According to AM05, ordered MnNiSe₀.₅S₀.₅Te in P3m1, trigonal (1/1 SL) has a theoretical band gap of 0.0 eV.
According to PBE+D3, In2GaAlP4 in Cm has a theoretical band gap of 1.1 eV. In experiments on Al0.25Ga0.25In0.5P (alloy, F-43m), the band gap is 2.25 eV (disordered alloy, at direct-indirect crossover composition).